Within r2SCAN, on the structure from r2SCAN, Al₅Ga₂In₃Sb₈As₂ (P1, #1) is found to have an electronic permittivity in r2SCAN of 11.89.
RuSn₃In₃Si₂AsO₈ (R3m, #160) was studied in r2SCAN, on the structure from r2SCANh, where its electronic permittivity in r2SCAN equals 7.87.
Within r2SCAN, on the structure from r2SCANh, ZnCdAs₄ (F222, #22) is found to have an electronic permittivity in r2SCAN of 13.13.